compound  case  method  remark  result
vacant O site in amorphous Ga–Zn oxide (Ga:Zn = 5:1)  realization no. 5 of the 174-atom cell, electron chemical potential at the CBM, atomic reference ½O$_{2}$  DD-PBE0  a learned potential made the glass; not checked against measurements; corrected for the glass's own relaxation  lowest formation energy plus long-range migration barrier (charge +2) 5.94 eV
interstitial hydrogen in amorphous indium gallium zinc oxide (In:Ga:Zn = 5:1:3)  sample-averaged, Fermi level at the conduction band minimum (n-type limit), ½H$_{2}$ reference  HSE06 (relaxed in HSE06)  a learned potential made the glass; the activation energy is too high, to judge by measurements  lowest formation energy plus long-range migration barrier (charge +1) -0.04 eV